diamond cubic silicon, Rh_Si, charge 0, spin 1/2, about C3v symmetry, nucleus: Si with 4 Si at 2.35 to 2.36 Å, 7.79 Å from the atom with the most spin, mean of 3 alike by r2SCAN on HSE06 geometries (remark: sensitive to the k-mesh) => net spin on the atom (in its Voronoi cell) 0.016 electrons